DFT results

HSE06 predicts that orthorhombic Ca3PbPo4 (space group Pmmm, No. 47) has a calculated smallest valence-to-conduction band separation at the same k-point of 1.68 eV, a calculated band-gap energy (incl. SOC) of 0.82 eV and a calculated E_g^dir (with SOC) of 1.17 eV.